Within r2SCAN+rVV10, the band of the bend of CH bonded to two C and Ru (the 6th highest in wavenumber of 6 such; 3 modes per cell) at the reacting site before the step C5H5* → C5H4* + H* (earlier: Cp is adsorbed alone) on pristine Ru(0001) slab (1.0 nm² cell) (remark: such values missed their lab check in r2SCAN+rVV10) is found to have a harmonic wavenumber of the band's lowest mode of 739 cm-1 and a harmonic wavenumber of the band's highest mode of 766 cm-1.
Within HSE06 on r2SCAN geometries, a Ga atom (bonded to 5 O; to 4 O without the defect; 3.14 Å from the defect) at an O vacancy with one H 3.1 Å away (charge -1; as H on metal; the missing O was bonded to 2 Ga and 1 Zn; the metals nearest to the vacant site are In at 1.8 Å, Zn at 2.1 Å, Ga at 2.7 Å, In at 3.0 Å and Ga at 3.1 Å) in a-In–Ga–Zn–O with cation ratio In:Ga:Zn = 1:1:2 (remark: such values missed their lab check; a learned potential made the glass; it may ionize in a larger cell; metals trap two of the electrons, and in HSE06 such forms are almost never as stable as charge +1) is found to have a quadrupole coupling C_Q of ⁷¹Ga of 17.7 MHz.
the aqueous cleavage of the Si-O bond of SiF3-OSi(OH)3 (a cluster model of SiO2) by HF (6 further explicit waters, etchant at 1 mol/L, associative path) was studied in LC-ωPBE-D3(BJ)/SMD//B3LYP-D4 (remark: this method missed its lab check), where its Gibbs energy barrier at 25 °C (largest rise from the reactants or any minimum reached first) equals 29.7 kJ/mol and its log10 of the Eyring rate per bond in s⁻¹ (25 °C, 1 mol/L of etchant) equals 7.6.
Within harmonic transition-state theory on optB88-vdW//rev-vdW-DF2, the decomposition of surface-bound H2O2 to surface-bound OOH and H on Mo(110) with 8.9 coadsorbed Cl atoms per nm² (1.12 nm² cell) (remark: the same calculation in rev-vdW-DF2 missed its lab check on clean surfaces' barriers; an adsorbed state may be short-lived; only a state on top of the layer, and a chemisorbed one may have been missed; only an estimate, as no saddle converged; may be too fast, as any rise to the separated fragments isn't counted; a reactant or product has no intact minimum) is found to have a log10 of the forward rate constant in s⁻¹ (200 °C) of 1.7, a log10 of the forward rate constant in s⁻¹ (300 °C) of 3.3 and a log10 of the forward rate constant in s⁻¹ (400 °C) of 4.5.
The C vacancy next to vanadium replacing Si in 4H-silicon carbide (4H polytype, charge +2, spin 1/2, on the hexagonal site of C and the quasi-cubic site of Si, about Cs symmetry, nucleus: Si with 4 C at 1.87 to 1.89 Å, 3.11 Å from the atom with the most spin, mean of 2 alike) was studied in DD-PBE0 on HSE06 geometries, where its net spin on the atom (in its Voronoi cell) equals 0.007 electrons.
the reaction C6H6* → cyclo[CCHCHCHCHCH]* + H* on Mo/Si-terminated tetragonal MoSi2(110) was studied in harmonic transition-state theory on optB88-vdW//rev-vdW-DF2 (remark: the same calculation in rev-vdW-DF2 missed its lab check on barriers), where its log10 of the forward rate constant in s⁻¹ (200 °C) equals 3.9, its log10 of the forward rate constant in s⁻¹ (300 °C) equals 5.3, its log10 of the forward rate constant in s⁻¹ (400 °C) equals 6.2, its log10 of the backward rate constant in s⁻¹ (300 °C, per site at unit coverages) equals 7.0 and its log10 of the reaction probability per collision from the gas (300 °C) equals -3.4.
Interstitial O paired with Ti substituting for Al in ruthenium aluminide (Pm-3m, no. 221) (CsCl type structure, 108-site supercell) was studied in PBEsol on rescaled r2SCAN geometries (remark: not checked against measurements), where its binding energy (of the most stable configuration found, positive if they attract) equals 0.323 eV.
Within DD-PBE0 on HSE06 geometries, Fe replacing Ga next to Ca replacing Ga in wurtzite gallium nitride (P6_3mc, no. 186) (charge +1, spin 5/2, about Cs symmetry, nucleus: Ga with 4 N at 1.94 to 1.97 Å, 3.17 Å from the atom with the most spin, mean of 2 alike) (remark: the ground state is unsure; the isotropic part lacks core polarization) is found to have an isotropic ⁶⁹Ga hyperfine coupling a of 8.50 MHz and an axial ⁶⁹Ga hyperfine coupling b (A∥ = a + 2b) of 0.97 MHz.
nickel monoaluminide (Pm-3m, no. 221) (in uniaxial strain normal to (110), lateral lattice held) was studied in RPBE, where its true tensile stress (at 1.2% tensile strain) equals 3.10 GPa, its true tensile stress (at 3% tensile strain) equals 7.30 GPa, its true tensile stress (at 6% tensile strain) equals 13.1 GPa and its true tensile stress (at 9% tensile strain) equals 17.5 GPa.
Within DD-PBE0 on HSE06 geometries, Y replacing Hf next to Sc replacing Hf in ordered Hf0.5Zr0.5O2 (Pc, no. 7) (polar orthorhombic phase, Hf and Zr in alternate (001) planes, charge -1, spin 1/2, about C1 symmetry, nucleus: Sc with 7 O at 2.05 to 2.32 Å, part of the defect, 2.05 Å from the atom with the most spin) (remark: not checked against measurements; this charge is never the stable one) is found to have a quadrupole coupling eQVzz/h of ⁴⁵Sc of 17.7 MHz.
A Ga atom (with a share of the trapped electrons; neighbours O at 1.89, 1.90 and 1.91 Å; nearest metal Ga at 2.43 Å; 1.56 Å from the defect) at an O vacancy (charge 0; the missing O was bonded to 3 Ga; nearest metals Ga at 1.4 Å, Ga at 1.6 Å, Ga at 2.3 Å, Ga at 3.1 Å and Ga at 3.6 Å) in amorphous Ga2O3 was studied in HSE06 ΔSCF on r2SCAN geometries (remark: not checked against measurements; a learned potential made the glass), where its core-level Ga 2p binding-energy shift (relative to its element's mean in the defect-free film) equals -0.39 eV.
an α-In2Se3-like In2S3 homobilayer in AcBbA BcCaB registry (bottom layer tetrahedral side up, top layer tetrahedral side down) (under a vertical pressure of 2 GPa, sites lettered from the bottom, anions in capitals) was studied in HSE06 on r2SCAN+rVV10 geometries (remark: not checked against measurements; a layer's own planes slip at some shifts, so it may keep its form only by symmetry), where its mean electrostatic potential at the upper layer's atoms minus the lower's equals 32.8 mV.